Calculated properties

According to GW (G₀W₀@PBEsol), Ba2Nb2O7 (space group C2/m) (+3% uniaxial strain along [010]) has a computed smallest direct gap of 5.761 eV.
At the r²SCAN level, AlB2P2As (space group Imm2) (under an applied pressure of 5 GPa) shows a computed smallest direct gap of 0.504 eV.
At the HSE06+D3 level, S (space group C2221) (under biaxial strain of +1.5% in the (001) plane, other dimensions fixed) shows a computed smallest direct gap of 2.988 eV, a strain energy per atom of 0.189 meV/atom and an average in-plane stress (tensile positive) of 0.188 GPa.
According to DD-RSH-CAM, ZnBe3Se4 (space group P-43m) (under an applied pressure of 5 GPa) has a computed smallest direct gap of 3.890 eV.
At the HSE06 level, Al5P2AsN2 (space group I-4m2) shows a computed smallest direct gap of 2.489 eV.
According to DD-r2SCANH, BaLa2SnO6 (space group R3) has a computed smallest direct gap of 6.114 eV.
At the PBEsol level, B3PAsSb (space group P3m1) shows a computed smallest direct gap of 1.476 eV.
According to HSE06, B3P2Sb (space group P3m1) ((0001) plane strained biaxially by +1%) has a computed smallest direct gap of 2.244 eV, a strain energy per atom of 3.005 meV/atom and an average in-plane stress (tensile positive) of 3.583 GPa.